According to DFT-HSE06, cation-codoped polar orthorhombic ZrO2 containing La (12.5% of cation sites) and W (6.25% of cation sites) (cell and ions relaxed to zero stress, single Zr26La4W2O64 SQS cell, single-domain state, 1 along the long axis, 3 along P measured from the fluorite phase) (remark: not checked against measurements) has a piezoelectric stress constant e33 of -2.11 C/m², a piezoelectric stress constant e31 of -3.22 C/m², a piezoelectric stress constant e32 of -1.53 C/m², a piezoelectric stress constant e15 of -0.42 C/m² and a piezoelectric stress constant e24 of 0.17 C/m². At the DFT-PBEsol level, gadolinium-doped Hf0.25Zr0.75O2 in the polar Pca2_1 phase, Gd on 6.25% of cation sites with compensating V_O on 1.56% of O sites (cell and ions relaxed to zero stress, single Zr23Hf7Gd2O63 SQS cell, single-domain state, 1 along the long axis, 3 along P measured from the fluorite phase) (remark: not checked against measurements) shows a piezoelectric stress constant e33 of -1.45 C/m², a piezoelectric stress constant e31 of -1.27 C/m², a piezoelectric stress constant e32 of -1.64 C/m², a piezoelectric stress constant e15 of -0.19 C/m² and a piezoelectric stress constant e24 of 0.71 C/m². At the DFT-PBEsol level, gallium-doped Hf0.75Zr0.25O2 in the polar Pca2_1 phase, Ga on 12.5% of cation sites with compensating V_O on 3.12% of O sites (cell and ions relaxed to zero stress, single Hf21Zr7Ga4O62 SQS cell, single-domain state, 1 along the long axis, 3 along P measured from the fluorite phase) (remark: not checked against measurements) shows a piezoelectric stress constant e33 of -1.31 C/m², a piezoelectric stress constant e31 of -1.45 C/m², a piezoelectric stress constant e32 of -1.43 C/m², a piezoelectric stress constant e15 of -0.13 C/m² and a piezoelectric stress constant e24 of 0.61 C/m². At the DFT-r2SCAN level, wurtzite GaN alloyed with Be and Hf at 16.7% and 16.7% of the cation sites, respectively (cell and ions relaxed to zero stress, one Ga32Be8Hf8N48 SQS cell, single ferroelectric domain) (remark: not checked against measurements) shows a piezoelectric stress constant e33 of 1.80 C/m², a piezoelectric stress constant e31 of -0.46 C/m², a piezoelectric stress constant e15 of -0.15 C/m² and a clamped-film piezoelectric coefficient e31,f of -1.22 C/m². According to r2SCAN+rVV10, wurtzite ZnO with Ca on 25% of the cation sites ((0001) film at +3% biaxial strain, one quasi-random Zn36Ca12O48 cell, single domain) (remark: not checked against measurements) has a piezoelectric stress constant e33 of 2.09 C/m², a piezoelectric stress constant e31 of -0.43 C/m², a piezoelectric stress constant e15 of -0.30 C/m² and a clamped-film piezoelectric coefficient e31,f of -2.13 C/m². At the DFT (LDA) level, wurtzite AlN with Sr on 12.5% of the cation sites and Hf on 12.5% of the cation sites (stress-free, one quasi-random Al36Sr6Hf6N48 cell, single domain) (remark: not checked against measurements) shows a piezoelectric stress constant e33 of 1.53 C/m², a piezoelectric stress constant e31 of -0.64 C/m², a piezoelectric stress constant e15 of -0.37 C/m² and a clamped-film piezoelectric coefficient e31,f of -1.32 C/m². According to DFT (LDA), wurtzite GaN alloyed with Sr and Ti at 25% and 25% of the cation sites, respectively (cell and ions relaxed to zero stress, one Ga24Sr12Ti12N48 SQS cell, single ferroelectric domain) (remark: not checked against measurements) has a piezoelectric stress constant e33 of 1.33 C/m², a piezoelectric stress constant e31 of -0.36 C/m², a piezoelectric stress constant e15 of -0.30 C/m² and a clamped-film piezoelectric coefficient e31,f of -1.05 C/m².